HfTi₃S₂O₆ (C2/m); PBE (remark: doubtful: the cell and its end members may not have kept one structure); mixing enthalpy with respect to Cmmm HfTi₃O₈ and Cmmm HfTi₃S₈ 176.2 meV atom⁻¹